{"formula": "Ge₂SbGaTe₅", "sg": "P3m1, No. 156", "case": "-4.5% biaxial (0001) strain at constant perpendicular cell length", "xc": "DFT (r2SCAN)", "remark": "doubtful", "average DOS within approximately ±0.2 eV of the Fermi level [states/eV per atom]": 0.315}
{"formula": "PbTiCSn", "sg": "Pmm2, No. 25", "xc": "PBE+D3(BJ)", "average DOS within approximately ±0.2 eV of the Fermi level [states/eV per atom]": 0.600}
{"formula": "ZnIn₅", "sg": "R32, No. 155", "case": "+1% biaxial strain parallel to (0001)", "xc": "DFT (r2SCAN)", "average DOS within approximately ±0.2 eV of the Fermi level [states/eV per atom]": 0.441, "average in-plane stress (tensile positive) [GPa]": 0.705}
{"formula": "TiReGe", "sg": "P6̄2m, No. 189", "xc": "DFT (PBE)", "average DOS within approximately ±0.2 eV of the Fermi level [states/eV per atom]": 0.237}
{"formula": "Ti3Co3Si2Ge", "sg": "P-6", "case": "+1% biaxial strain in the (0001) plane", "xc": "DFT (PBE)", "average DOS within approximately ±0.2 eV of the Fermi level [states/eV per atom]": 0.836, "spin polarization ratio near the Fermi energy [%]": 7.74, "largest atomic spin magnetic moment [μB]": 0.256, "energy relative to the unstrained structure [meV per atom]": 1.907, "average in-plane stress (tensile positive) [GPa]": 2.150}
{"formula": "In₂HfZrSi₂", "sg": "P3̄m1, No. 164", "case": "P = 8 GPa", "xc": "DFT (r2SCAN)", "average DOS within approximately ±0.2 eV of the Fermi level [states/eV per atom]": 0.607}
{"formula": "Pd₄Se", "sg": "P4̄2₁c, No. 114", "xc": "SCAN", "average DOS within approximately ±0.2 eV of the Fermi level [states/eV per atom]": 0.441}
{"formula": "Au₂Se₂Te", "case": "2D sheet", "xc": "DFT (PBEsol)", "remark": "doubtful", "average DOS within approximately ±0.2 eV of the Fermi level [states/eV per atom]": 0.544}
{"formula": "Zr₃CrN₄", "sg": "Pm3̄m, No. 221", "xc": "DFT (PBE)", "average DOS within approximately ±0.2 eV of the Fermi level [states/eV per atom]": 0.317, "spin polarization ratio near the Fermi energy [%]": 12.37, "largest atomic spin magnetic moment [μB]": 3.417}
{"formula": "TaSnSe₄", "sg": "P2/m, No. 10", "case": "same cell size and shape as TaSnS₄", "xc": "PBE+D3(BJ)", "average DOS within approximately ±0.2 eV of the Fermi level [states/eV per atom]": 0.353}
{"formula": "indium", "sg": "I4/mmm, No. 139", "experiment": "C11 = 45.2 GPa (tetragonal, single crystal), C12 = 39.44 GPa (tetragonal), C13 = 41.51 GPa (bct, single crystal, 300 K), C33 = 44.4 GPa (single crystal, 293 K)", "xc": "DFT (PBEsol)", "average DOS within approximately ±0.2 eV of the Fermi level [states/eV per atom]": 0.455, "average band velocity magnitude at EF [10⁵ m/s]": 15.06, "C11 [GPa]": 41.82, "C12 [GPa]": 42.78, "C13 [GPa]": 46.54, "C33 [GPa]": 43.35}
{"formula": "YAgGe", "sg": "P-62m", "xc": "AM05", "average DOS within approximately ±0.2 eV of the Fermi level [states/eV per atom]": 0.149}